First-principles data

Within r2SCAN+D3(BJ), monoclinic Al2 As1 In2 N3 (space group No. 6) (remark: doubtful: it includes the strain energy of another functional's geometry) is found to have an enthalpy of formation of -0.57 eV/atom.